## clean (110)-oriented NiAl surface, W atom (in Cl4W; bonded to 4 Cl, and to Ni and Al of the surface) of reacted WCl6 (split into Cl4W (on Al and Ni) and 2 × Cl (on Al and Ni)), at a coverage of 1.08/nm²
r2SCAN on r2SCAN+rVV10 geometries results
remark: other products may be lower
atoms-in-molecules (AIM) charge on W in the ground state: 1.43 e
Q_Bader of W (final state, incl. core-hole charge): 0.97 e
number of electrons gained by the adsorbate on core-hole formation from Bader analysis, which overestimates the charge transfer: 1.33

## bare W(110) surface, surface W atom (bonded to 10 W, and to Cl of the adsorbate; level with the adsorbate-free surface's top heavy atom; one of 3 alike) beside reacted TaCl5 (split into Cl4Ta (on W) and Cl (on W)), at a coverage of 0.88/nm²
r2SCAN on r2SCAN+rVV10 geometries results
remark: other products may be lower
atoms-in-molecules (AIM) charge on W in the ground state: 0.13 e
Q_Bader of W (final state, incl. core-hole charge): -0.43 e
full span of initial-state W 4f7/2 XPS shifts within the set of like atoms (highest − lowest): 0.09 eV

## ZrN (zirconium nitride) (space group Fm-3m, no. 225), W diffusion by exchange with a vacancy, substitutional on the Zr site, paired with V_Zr
DFT (r2SCAN) results
QTAIM (Bader) net atomic charge of W at the saddle point: 1.54 e
m_W at the TS: 0.0 μ_B
relaxation volume at the saddle point: 1.5 Å^3
nearest tungsten-nitrogen distance at the transition state: 1.94 angstrom

## adsorbate-free β-Si3N4(0001), W atom (in F4W; bonded to 4 F, and to N of the surface) of reacted WF6 (split into F4W (on N and Si) and 2 × F (on Si)), at a coverage of 0.67/nm²
r2SCAN on r2SCAN+rVV10 geometries results
remark: the surface is metastable, as it has a lower form; other products may be lower; less sure, as electrons probably drifted into a level that the hole pulls down
Q_Bader of W (final state, incl. core-hole charge): 2.69 e
number of electrons gained by the adsorbate on core-hole formation from Bader analysis, which overestimates the charge transfer: 0.99

## 2H-WSe2 (space group P63/mmc), N on Se's site next to N on Se's site, 2H polytype, at the measured lattice, charge 0, atom: W with 2 N at 2.00 Å and 4 Se at 2.56 to 2.59 Å, 2.0 Å from the defect
DFT (r2SCAN) results
QTAIM atomic charge of W in the ground state: 1.55 e
Δq_Bader(W) relative to the pristine bulk: 0.45 e

## single W atom on free-standing ML 1H-MoSe2 with one empty Se column, relaxed adsorption geometry
r2SCAN+rVV10 results
Bader charge on the W atom: 0.26 e
Hirshfeld atomic spin moment, W: 0.00 μ_B
spin moment of the whole cell (N↑ − N↓): 0 μ_B
distance of closest approach between W and Mo atoms: 2.39 angstrom
distance of closest approach between W and Se atoms: 2.77 angstrom

## amorphous HfO2 layer between (110)-oriented tungsten electrodes with an additional 6.2 oxygen atoms per square nanometre, W atom (bonded to 3 O at 2.15 to 2.49 Å and 8 W at 2.64 to 3.39 Å; 0.3 Å outside the electrode's outer plane) in a stack
DFT (r2SCAN) results
remark: one small model of the interface; the stack has a lower, rebuilt form
tungsten net charge from Bader partitioning of the ground-state density: 0.74 e

## Al3Sc (space group Pm-3m), W migration by the vacancy mechanism, on Al's site, paired with a vacancy of Al
DFT (r2SCAN) results
QTAIM (Bader) net atomic charge of W at the saddle point: -1.95 e
m_W at the TS: 0.0 μ_B
relaxation volume at the saddle point: -1.3 Å^3
nearest tungsten-aluminum distance at the transition state: 2.53 angstrom
nearest tungsten-scandium distance at the transition state: 2.76 angstrom